Formula	Space group	System	Functional	Remark	Result
Zn3InBiSe6	R3	-	B3PW91	-	calculated energy band gap 2.36 eV
AgPtB	P-3m1	-3% uniaxial strain along [11-20]	HSE12s	doubtful: the cells may differ in a second way, such as a distortion that only some of them made, so their differences needn't come from the stated change	DOS within ~0.4 eV of EF 0.311 states/eV per atom
Al6 S1 Se5	P3m1, trigonal	-	r2SCAN+D4	-	effective mass of electrons 0.50 mₑ
CaAgBi	P-6m2	on the lattice of CaAgSb	r²SCAN	-	average nearest-neighbor distance ⟨dNN⟩ 2.917 Å; ⟨dNN⟩ (Bi site, 3-fold coordination) 2.748 Å
Mn1 Ru1 Se2	P4̄m2, tetragonal	-	r2SCAN+rVV10	doubtful	calculated energy band gap 0.00 eV
Hf2Sn3S4Se6	P3m1	+0.75% biaxial strain in the (0001) plane	r2SCAN+rVV10	-	effective mass of electrons 0.55 mₑ
As1 Bi1 La2	P4/mmm, tetragonal	-	AM05	-	DOS within ~0.2 eV of EF 0.119 states/eV per atom
MgHgZnSe3	Imm2	-	HLE17	-	effective mass of electrons 0.16 mₑ
Al1 F1 O4 Sr3	I4/mcm, tetragonal	-	PBEsol	-	atomic volume 14.0 Å³/atom
K3 Se4 Ta1	I4̄2m, tetragonal	-	PBEsol	doubtful	directionally averaged hole effective mass (harmonic mean) 3.694 mₑ
Nb4 Sc1	C2/m, monoclinic	-	HSE06	-	calculated energy band gap 0.00 eV
VPd3	P63/mmc	-	PET-OMat-S (machine-learned potential)	without LO-TO splitting	highest-frequency Γ mode without LO–TO splitting 223 1/cm